When Cu2ZnSiS2Se2 in Fmm2 is calculated with PBEsol (remark: doubtful), the average electronic part of the relative permittivity is 8.872 and the mean long-wavelength refractive index is 2.978.

When Cs2SeI4 in I4/mmm (+1.2% biaxial strain parallel to (001)) is calculated with PBEsol, the calculated electronic band gap is 1.53 eV.

We ran vdW-DF3-opt1 on InKP2S6 in Imm2 and found that its cell volume per atom is 23.6 Å^3/atom.

We ran PET-OMat-S (machine-learned potential) on TiV intermetallic in Imma and found that its minimum optical phonon frequency ω_min at the Γ point (imaginary modes negative) is 97.52 cm-1.

When AcSCl in F-43m (+1% biaxial strain parallel to (111)) is calculated with HSE06 (remark: without LO-TO splitting), the highest Γ-point phonon frequency is 219 cm-1.

We ran HSE06 on TiSiO4 in I41/amd and found that its calculated electronic band gap is 4.41 eV.

When Hf2Mn3Ga in R-3m (+0.5% biaxial strain in the (0001) plane) is calculated with HSE06, the cell volume per atom is 14.5 Å^3/atom.

When Cs2KAl3Bi3H3 in R3 is calculated with r²SCAN+D3(BJ) (remark: doubtful), the static dielectric constant κ is 11.1.

We ran PET-MAD-S 1.6 (machine-learned potential) on ScLiSeTe in P3m1 and found that its C44 is 4.41 GPa and its Poisson's ratio (Hill) is 0.346.

When HgTe in F-43m (+1.5% biaxial strain in the (110) plane, other dimensions held) is calculated with vdW-DF3-opt2, the strain energy Es is 4.114 meV atom⁻¹ and the ⟨σ∥⟩ (tension positive) is 1.196 GPa.

We ran PBEsol on Zn5Mg2S5Te2 in R3m (remark: doubtful: the gap is so narrow that the bands may be inverted) and found that its hole conductivity effective mass (directional harmonic mean) is 0.269 mₑ.

We ran PET-OMat-S+D3(BJ) (machine-learned potential) on Cu2MgGeTeSe3 in Cm (remark: without LO-TO splitting) and found that its highest Γ-point phonon frequency is 291 cm-1.

When CoAg3Zn4 intermetallic in P4/mmm is calculated with r2SCAN, the cell volume per atom is 14.5 Å^3/atom.

When Lu2O2Te in P-3m1 (-0.5% biaxial strain parallel to (10-10)) is calculated with HSE06, the calculated electronic band gap is 1.04 eV.

When TiAs2O6Cl2 in P-3 is calculated with HSE06+D3(BJ) (remark: without LO-TO splitting), the highest Γ-point phonon frequency is 982 cm-1.

We ran HSE06+D3(BJ) on zirconium(IV) telluride (ZrTe2) in R-3m (-2.4% strain applied along the [11-20] axis) (remark: without LO-TO splitting) and found that its highest Γ-point phonon frequency is 237 cm-1.

When ZrCoPtZn in F-43m is calculated with MS-B86bl, the calculated electronic band gap is 0.00 eV.

We ran HSE06 on Mg3ZnNi2In3 intermetallic in P-62m and found that its cell volume per atom is 17.6 Å^3/atom.

When HfMoN2 in P312 is calculated with TPSS, the cell volume per atom is 10.9 Å^3/atom.

When In4GaPAs4 in R3m (+1.5% biaxial strain in the (0001) plane) is calculated with HISS, the calculated direct band gap is 0.845 eV, the strain energy Es is 5.402 meV atom⁻¹ and the ⟨σ∥⟩ (tension positive) is 2.146 GPa.

When VTl2F4 in I4/mmm is calculated with AM05+U, the largest atomic spin magnetic moment is 2.705 Bohr magnetons.

We ran MACE-MPA-0+D3(BJ) (machine-learned potential) on ordered Ba0.5Sr0.5ScSe3 in Cm and found that its cell volume per atom is 28.1 Å^3/atom.

We ran PBEsol on SnCsCl2Br in Cm and found that its electron effective mass is 0.24 mₑ.

When barium thallium indium antimonide (Ba2TlInSb2) in Cm is calculated with r2SCAN (remark: doubtful), the electron effective mass is 0.47 mₑ.

When strontium palladium platinum hydride (Sr2PdPtH8) in C2/m is calculated with MS1, the cell volume per atom is 12.6 Å^3/atom.

We ran r2SCAN on ZrAgGa2 intermetallic in P4/mmm ((001) plane strained biaxially by +3%, remaining dimensions unchanged) and found that its calculated electronic band gap is 0.00 eV.

We ran r2SCAN on SrMgGa4 intermetallic in P-6m2 and found that its unit-cell parameter a is 4.386 Å, its c is 7.617 Å, its ρ is 5.114 g/cm³ and its mean distance to the closest neighbouring atom is 2.733 Å.

We ran r²SCAN-L on barium lutetium oxide (Ba2Lu2O5) in P4/mmm (under an applied pressure of 4 GPa) and found that its calculated direct band gap is 2.209 eV.

When lithium hydride (LiH) in R3m (-3% biaxial strain parallel to (0001)) is calculated with BEEF-vdW, the calculated direct band gap is 3.744 eV.

We ran PBEsol on CaV2Ga4 intermetallic in I4/mmm and found that its C33 is 207.4 GPa, its C44 is 82.34 GPa, its Poisson's ratio (Hill) is 0.221, its aggregate compressional wave velocity VP is 5.837 km s⁻¹, its transverse elastic wave velocity in the polycrystal is 3.491 km s⁻¹ and its θD from elastic constants is 457.4 K.

We ran SevenNet-l3i5 (machine-learned potential) on AlBPSb in P3m1 and found that its incompressibility is 79 GPa.

We ran mBJ on ordered Mg0.8Zn0.2O in R-3m and found that its electron effective mass is 0.49 mₑ.